First-principles data

Task: estimate the GGA-PBEsol result for a (110)-oriented RuNi$_4$Al$_5$ surface (space group P4/mmm, no. 123) (4.1 Å slab).
Answer: workfunction 4.82 eV

Q: What does GGA-PBEsol give for a (100)-oriented Zr$_8$N$_3$O$_2$ surface (space group C2/m, no. 12) (15.6 Å slab)?
A: The workfunction is 4.23 eV.

Task: estimate the GGA-PBEsol result for the (10-11) surface of PtPd2Te6 (space group R-3) (11.3 Å film).
Answer: workfunction 4.79 eV

Q: What does GGA-PBEsol give for the (100) surface of MgLa2Y (space group C2/m) (7.8 Å film)?
A: The workfunction is 3.15 eV.

Q: What does r²SCAN+D3(BJ)+SOC give for a (100)-oriented AuCu$_5$ surface (space group Cmmm, no. 65) (11.0 Å slab)?
A: The workfunction is 4.69 eV.

Task: estimate the GGA-PBEsol result for a (100)-oriented In$_5$GaAs$_2$Sb$_4$ surface (space group C2, no. 5) (20.1 Å slab).
Answer: workfunction 4.52 eV

Task: estimate the HSE06 hybrid DFT result for a (10-10)-oriented FeAl$_6$Ge$_2$ surface (space group P-62m, no. 189) (17.5 Å slab) (remark: doubtful).
Answer: workfunction 3.98 eV

Task: estimate the r2SCAN meta-GGA result for a (100)-oriented Ta$_3$V$_2$C$_5$ surface (space group C2/m, no. 12) (4.4 Å slab).
Answer: workfunction 4.33 eV

Task: estimate the GGA-PBEsol result for the (10-10) MgLaAu2Zn2 surface (space group P-3m1) (11.6 Å thick layer).
Answer: workfunction 4.30 eV

Task: estimate the optB88-vdW result for a (11-20)-oriented La$_3$N$_2$S surface (space group P-3m1, no. 164) (7.6 Å slab).
Answer: workfunction 2.67 eV

Q: What does r2SCAN meta-GGA give for a (001)-oriented film of CaRhSn$_2$ (around 15 angstroms thick, outermost tin swapped out for gallium)?
A: The workfunction is 4.07 eV.

Task: estimate the GGA-PBEsol result for a (010)-oriented Ag$_2$CuAl$_2$ surface (space group Imm2, no. 44) (7.5 Å slab).
Answer: workfunction 4.29 eV

Task: estimate the r2SCAN meta-GGA result for a (010)-oriented RuCoCu$_2$Al$_5$ surface (space group Imm2, no. 44) (6.2 Å slab) (remark: doubtful).
Answer: workfunction 4.37 eV

Q: What does GGA-PBEsol give for a (110)-oriented Pt$_5$Pd$_3$ surface (space group P4/mmm, no. 123) (3.9 Å slab)?
A: The workfunction is 5.62 eV.

Task: estimate the HSE06 hybrid DFT result for the (11-20) surface of TaNb3C2N2 (space group P-6m2) (7.5 Å film).
Answer: workfunction 4.13 eV

Q: What does HSE06 hybrid DFT give for a (110)-oriented HfZr$_3$CN$_3$ surface (space group P4mm, no. 99) (6.9 Å slab)?
A: The workfunction is 2.29 eV.

Q: What does HSE06 hybrid DFT give for the (11-20) surface of Ti6GaC (space group R-3) (3.9 Å film)?
A: The workfunction is 3.46 eV.

Task: estimate the BEEF-vdW result for a (10-10)-oriented Sr$_2$Zn$_6$Ga$_3$ surface (space group P-62m, no. 189) (20.0 Å slab).
Answer: workfunction 3.43 eV

Q: What does GGA-PBEsol give for a (110) film of Sc2HfCu (about 9 Å thick (on the ordered crystal's own axes), with Ag for the outermost Cu)?
A: The workfunction is 3.55 eV.

Task: estimate the GGA-PBEsol result for the (100) surface of Sr2NbO4 (space group I4/mmm) (10.0 Å film).
Answer: workfunction 1.85 eV

Q: What does GGA-PBEsol give for a (001)-oriented Sc$_2$NO surface (space group C2/c, no. 15) (4.4 Å slab)?
A: The workfunction is 2.24 eV.

Q: What does vdW-DF2 give for the (11-20) surface of NbWSi2C4 (space group P3m1) (6.3 Å film)?
A: The workfunction is 4.69 eV.

Task: estimate the HISS result for a (11-20)-oriented Ba$_2$PtGa surface (space group R3m, no. 160) (9.0 Å slab).
Answer: workfunction 2.59 eV

Q: What does r²SCAN+D3(BJ) give for a (110)-oriented PtPdTe$_4$ surface (space group C2/m, no. 12) (7.9 Å slab)?
A: The workfunction is 4.80 eV.

Q: What does HSE06 hybrid DFT give for a (11-20)-oriented Mn$_2$AsSb surface (space group P-6m2, no. 187) (5.6 Å slab)?
A: The workfunction is 4.41 eV.

Q: What does r²SCAN+SOC give for the (001) surface of Mg2La8In (space group C2/m) (7.6 Å film)?
A: The workfunction is 2.94 eV.

Q: What does r2SCAN meta-GGA give for a (100)-oriented VMo$_4$ surface (space group C2/m, no. 12) (12.6 Å slab)?
A: The workfunction is 4.07 eV.

Task: estimate the r²SCAN+SOC result for a (110)-oriented half-Heusler MgPdSb surface (6.6 Å slab).
Answer: workfunction 4.36 eV

Q: What does GGA-PBEsol give for a (11-20)-oriented Hf$_4$AuZnN$_2$ surface (space group P-6m2, no. 187) (6.4 Å slab)?
A: The workfunction is 3.39 eV.

Task: estimate the HSE06 hybrid DFT result for a (001)-oriented film of Sc$_3$Ga$_2$N$_5$ (thickness ≈ 8 Å, indexed as {110} in the underlying cubic cell, Sb substituted for the outermost N) (remark: doubtful: this k-mesh is coarse for a metal).
Answer: workfunction 4.70 eV

Task: estimate the MS0 result for a (100)-oriented Si$_2$C surface (space group I-4m2, no. 119) (8.1 Å slab).
Answer: workfunction 4.63 eV

Q: What does r²SCAN+D3(BJ)-ATM give for a (100)-oriented YZn$_2$Ga$_2$ surface (space group I4/mmm, no. 139) (6.1 Å slab)?
A: The workfunction is 4.32 eV.